Computed values

At the HSE06@PBE level, the (11-20) facet of SnGeSSe [R3m] (4.0 Å film) shows a calculated direct gap E_g,dir of 2.067 eV.